Computed values

1. Pt4Ba2GeSb3 in P-4m2, No. 115, (110)-plane biaxial strain: +0.8%: r2SCAN volume 24 Å³/atom
2. MgK2Cl2Br2 in I4/mmm, No. 139: vdW-DF-cx hole mass (harmonic mean over directions) 1.808 m_e
3. InAl2P3 in C2/m, at 1 GPa: SCAN (remark: doubtful) electron effective mass 0.24 m_e
4. AlPt12Fe3 in P4/mmm, No. 123, (001)-plane biaxial strain: +0.75%: HSE06 density of states within about 0.4 eV of the Fermi level 0.415 states/eV per atom, spin polarisation near the Fermi level -6.07 %, largest spin moment on one atom 3.902 μB
5. La2OSeF2 in R-3m, No. 166, under 12 GPa pressure: PBEsol electron effective mass 1.31 m_e
6. BiSnAu in C2, No. 5: WC density of states within about 0.2 eV of the Fermi level 0.461 states/eV per atom
7. TaB3 in R-3m, No. 166: TM formation energy -0.5 eV/atom
8. SnPb5S3Te3 in Cm: PET-OMat-S (machine-learned potential) lowest optical phonon at the zone centre (negative if imaginary) -30.11 cm⁻¹
9. In4AgTa5 in P4/mmm, No. 123, under 8 GPa pressure: LAK density of states within about 0.2 eV of the Fermi level 0.485 states/eV per atom
10. RuCs2F6 in P-3m1, No. 164: mBEEF largest spin moment on one atom 1.584 μB
11. ordered Mg0.5Zn0.5Se in P-6m2, No. 187: r2SCAN elastic constant C33 66.92 GPa, elastic constant C44 26.82 GPa, Poisson's ratio (Hill average) 0.345, longitudinal speed of sound in a polycrystal 4.333 km/s, transverse speed of sound in a polycrystal 2.108 km/s, elastic Debye temperature 246.2 K
12. MnSO4 in Cmcm, +3% shear strain between [010] and [100]: PBEsol magnetic moment 0.8 μB/atom
13. C20H8S2 in P2_1/c, No. 14, under 1.5 GPa pressure: rVV10 (remark: doubtful) hole mass (harmonic mean over directions) 3.808 m_e
14. C6H12N2O8 in P-1, No. 2: DD-r²SCANH theoretical band gap 7.9 eV
15. ZnMnF4 in P-1, No. 2: PBEsol (remark: not the ground state) electron effective mass 0.46 m_e
16. YPtSiGe in Amm2: PBEsol density of states within about 0.4 eV of the Fermi level 0.335 states/eV per atom, energy relative to the C2/m order 19.09 meV/atom